Calculated properties

Mg2NbO3 (space group C2/m) / HSE12 (remark: doubtful: a missing or small moment may come from starting with too little spin, or none) / calculated band gap 0.00 eV
Be2PdO4 (space group Cmmm) / CAM-B3LYP / calculated band gap 6.53 eV